{"compound": "Σ3 [1-10] (55-4)/(-1-18) asymmetric tilt boundary in fcc aluminum", "method": "LAK + Landauer transport", "remark": "the same calculation in r2SCAN missed its lab check", "resistance–area product (RA) [fΩ m²]": 0.240, "R̄ (incident from (55-4) grain) [%]": 23.4, "R̄ (incident from (-1-18) grain) [%]": 26.8, "Landauer conductance per unit area [×10¹⁵ S/m²]": 1.048}
{"compound": "vdW heterojunction of 1L PtSe2 on 1L ZrS2 with antiparallel AbC-AcB stacking order", "system": "stacking listed bottom to top, anions in uppercase, layers strained to a common in-plane lattice constant", "method": "optB86b-vdW", "remark": "not checked against measurements", "electrostatic potential difference (vacuum above minus vacuum below) [mV]": 33.2, "interlayer shear mode (SM) frequency for rigid layers [cm-1]": 16.6, "rigid-layer LBM frequency [cm-1]": 34.2}
{"compound": "the aqueous cleavage of the Si-H bond of SiH(SiH3)2-H (a cluster model of silicon) by OH⁻", "system": "2 further explicit waters, etchant at 1 mol/L, associative path", "method": "LC-ωPBE-D3(BJ)/SMD//B3LYP-D4", "remark": "this method missed its lab check; the change with temperature is unreliable; rough, as its top isn't a saddle", "common logarithm of the transition-state theory (TST) rate per bond per second in 1 molar etchant at 80 °C": 1.2}
{"compound": "H3O⁺-assisted cleavage of the Si–N bond of Si(NH2)3-NH2 (a Si3N4 model cluster) by H3PO4 in water", "system": "3 more waters included explicitly, 1 mol dm⁻³ etchant with its components already associated, proceeds associatively", "method": "r²SCAN-D4/SMD//B3LYP-D4", "remark": "this method missed its lab check; the change with temperature is unreliable; probably overstates the barrier, as another protonated group would leave first; ωB97M-V's Si-N barriers are far below those from measured etch rates", "lg(k/s⁻¹) per bond from Eyring theory at 80 °C and c(preassociated etchant) = 1 mol/L": 0.0, "lg(k/s⁻¹) per bond from Eyring theory at 160 °C and c(preassociated etchant) = 1 mol/L": 2.5}
{"compound": "oxidative addition reaction Ir(CH2CHCH2)(CO)3 + H2O → IrH(CH2CHCH2)(OH)(CO)3 in the gas phase", "method": "ωB97X-D3(BJ)", "Hirshfeld charge on Ir in the product [e]": 0.17}
{"compound": "unimolecular gas-phase decomposition of SiH(NH2)3 to SiH(NH2)2 + NH2", "method": "r²SCAN-D4//ωB97X-D3(BJ)", "remark": "not checked against measurements", "dissociation energy at 0 K [eV]": 4.42}
{"compound": "α-quartz silicon dioxide", "system": "Cr_Si, M_tot = 1 μ_B at q = +1, M_tot = 2 μ_B at q = 0", "method": "r2SCAN meta-GGA", "remark": "from an extrapolated curve; such barriers missed their lab check, and real ones can be far lower", "ΔEb for hole capture, q = 0 (classical, from potential energy curves along the configuration coordinate) [eV]": 0.02}
{"compound": "a-SiOCN containing 11 at.% H (Si40O40N18C10H14 cell)", "system": "one Ne atom", "method": "transition-state theory on r²SCAN+rVV10", "remark": "not checked against measurements; the glass is a bond-switching model; uncertain by an order of magnitude or more; a real film may be far more permeable; in some cells the top is approximate, as no saddle converged", "5-cell median of log₁₀ permeability at 25 °C in the dilute limit, with permeability in mol·m/(m²·s·Pa)": -18.8, "5-cell median of log₁₀ permeability at 200 °C in the dilute limit, with permeability in mol·m/(m²·s·Pa)": -16.9, "5-cell median of log₁₀ permeability at 400 °C in the dilute limit, with permeability in mol·m/(m²·s·Pa)": -15.9}
{"compound": "gas-phase NCC⁺ production via e⁻ + HC3N → NCC⁺ + CH + 2e⁻", "system": "parent molecule: cyanoacetylene", "method": "r²SCAN-D4//ωB97X-D3(BJ)", "thermodynamic threshold (T = 0 K) [eV]": 20.43}
{"compound": "amorphous In-Ga oxide (In:Ga = 3:1)", "system": "O atom (of a hydroxyl; neighbours Ga at 1.92 Å (which has 4 O), Ga at 2.22 Å (5 O), In at 2.47 Å (4 O); H at 0.969 Å; 0.97 Å from the defect) at interstitial H (charge -1; as a hydroxyl; nearest metals Ga at 2.4 Å, Ga at 2.5 Å, In at 2.7 Å, Ga at 2.8 Å and In at 3.0 Å)", "method": "HSE06 ΔSCF on r²SCAN geometries", "remark": "a learned potential made the glass; it may ionize in a larger cell; metals trap two of the electrons, and in HSE06 such forms are almost never as stable as charge +1; includes a lasting rearrangement of the glass; without the cell's charged background, about 0.2 eV higher per unit of positive charge", "O 1s core-level binding energy shift relative to the O average in the defect-free film [eV]": 1.98}
{"compound": "aqueous-phase hydrolysis of the Si-O linkage by H3O⁺ in the Si(OSiH3)(OH)2-OSiH3 cluster representing SiO2", "system": "explicit solvation by 3 further H2O, 1 mol dm⁻³ etchant, by an associative mechanism", "method": "DLPNO-CCSD(T)/CBS//B3LYP-D4 plus ωB97M-V/SMD solvation", "remark": "this method missed its lab check; the change with temperature is unreliable; probably too high, as the hydronium must stay beside the bond", "common logarithm of the transition-state theory (TST) rate per bond per second in 1 molar etchant at 80 °C": -2.8, "common logarithm of the transition-state theory (TST) rate per bond per second in 1 molar etchant at 160 °C": -1.9}
{"compound": "gaseous Ba(OEt)2", "method": "PBE0-D3(BJ)", "total dipole moment [D]": 5.55, "orbital energy of the HOMO [eV]": -6.12, "computed HOMO-LUMO energy gap [eV]": 5.01, "zero-point vibrational energy (ZPVE) [kJ/mol]": 360.0, "entropy at 298 K and standard pressure [J/(mol K)]": 455, "harmonic wavenumber of the strongest infrared band [cm-1]": 1171}
{"compound": "CHCHCHCCH/Ru(10-11)", "method": "rev-vdW-DF2", "net Bader charge of the adsorbate [e]": -0.99, "adsorption-induced work function change at a coverage of one adsorbate per 0.93 nm² [eV]": -0.71, "largest harmonic frequency of the adsorbed species [cm-1]": 3048}
{"compound": "amorphous HfO2 surface bearing 6.7 OH groups per nm²", "system": "reaction OH* + benzotriazole → C6H4N3* + H2O, cell footprint 1.19 nm²", "method": "r²SCAN+rVV10", "remark": "one patch of a glass that a learned potential made; other bonds change too", "Bader partial charge on the reacting O atom in the transition-state structure [e]": -1.31, "Bader partial charge on the reacting H atom in the transition-state structure [e]": 0.63}
{"compound": "gas-phase reaction Ni(OAc)⁻ → Ni + OAc⁻", "method": "ωB97M-V//ωB97X-D3(BJ)", "remark": "not checked against measurements; a ground state's spin is unsure", "fragmentation energy at 0 K [eV]": 1.59}
{"compound": "zinc blende Ge0.5Si0.5", "system": "Ag_Ge", "method": "r²SCAN with HSE06 band edges", "remark": "a charge may not be stable; a further charge may be stable", "lowest stable net charge [e]": -2}